DFT results

Crystal; Space group; Functional; Density of states within about 0.2 eV of the Fermi energy [states/eV per atom]
orthorhombic Ti6N; Cmmm; MS-PBEl; 0.690